lanthanum uranium selenide (LaUSe4) (space group C2/m) / r2SCAN+rVV10 / hole mass (at 5° from the normal to the ab plane) 3.8 m_e / hole mass (at 5° from a) 5.0 m_e / hole mass (along b) 8.3 m_e
Na3BeAlSi2O8 (space group P21212) / r²SCAN / hole mass (along a) 3.4 m_e / hole mass (along b) 3.4 m_e
rubidium thallium calcium chloride (RbTlCaCl6) (space group P312) / r2SCAN+rVV10 / hole mass (in the ab plane) 13 m_e / hole mass (along c) 18 m_e
magnesium zinc phosphide (Mg2ZnP2) (space group P3m1) / r²SCAN / hole mass (in the ab plane) 1.5 m_e / hole mass (along c) 0.23 m_e
potassium bismuth protactinium oxide (K3Bi2PaO9) (space group P-3m1) / r²SCAN / hole mass (in the ab plane) 2.6 m_e / hole mass (along c) 5.6 m_e
lithium manganese iron oxide (Li4MnFe3O8) (space group C2/m) / r2SCAN+U / hole mass (at 21° from the normal to the ab plane) 2.3 m_e / hole mass (along b) 3.9 m_e
ordered Na0.5Li1.5NpSe3 (space group C2/m) / r²SCAN / hole mass (along c) 1.0 m_e / hole mass (along b) 1.6 m_e / hole mass (normal to the bc plane) 15 m_e
lithium thallium calcium chloride (LiTlCa2Cl6) (space group R3) / r2SCAN+rVV10 / hole mass (in the ab plane) 4.9 m_e / hole mass (along c) 3.0 m_e
gadolinium terbium silver telluride (GdTbAg2Te4) (space group Cmm2) / r2SCAN+rVV10 / hole mass (along c) 0.36 m_e / hole mass (along a) 0.51 m_e / hole mass (along b) 0.52 m_e
calcium titanium oxide (Ca2TiO4) (space group Fddd) / r²SCAN / hole mass (along a) 2.8 m_e / hole mass (along c) 3.2 m_e / hole mass (along b) 4.1 m_e
barium scandium gallium sulfide (Ba2ScGaS5) (space group Cmc21) / r2SCAN+rVV10 / hole mass (along b) 1.3 m_e / hole mass (along c) 2.4 m_e / hole mass (along a) 2.6 m_e
FeTh2Se5 (space group C2/c) / r²SCAN / hole mass (at 23° from the normal to the ab plane) 2.7 m_e / hole mass (along [10−1]) 4.3 m_e / hole mass (along b) 6.2 m_e
C3H7N2O4PS (space group P21/c) / r2SCAN+rVV10 / hole mass (along c) 10 m_e / hole mass (along b) 39 m_e
francium bismuth sulfide (FrBiS2) (space group R-3m) / r2SCAN+rVV10 / hole mass (in the ab plane) 0.83 m_e / hole mass (along c) 1.6 m_e
Cs2Rb2OCl2 (space group I4/mmm) / r2SCAN+rVV10 / hole mass (in the ab plane) 0.94 m_e
ThCl4 (space group I41/a) / r2SCAN+rVV10 / hole mass (in the ab plane) 1.8 m_e / hole mass (along c) 0.44 m_e